- CuTaS3 (space group Pnma), (001) in-plane biaxial strain of +1.2%: DFT-PBEsol electron effective mass m* 0.92 m_e
- manganese diboride (space group P6/mmm), (11-20) in-plane biaxial strain of -3.6%: AM05 (remark: not the ground state) near-Fermi-level density of states (DOS, window half-width ≈ 0.2 eV) 0.331 states/eV per atom, average Fermi velocity 4.826 10⁵ m/s, spin polarisation of the electronic states near the Fermi level -4.84 %, maximum spin magnetic moment on a single atom 1.562 μ_B; vs experiment: unstrained MnB2 (P6/mmm): ordered moment = 2.6 μB (for Mn, 77 K)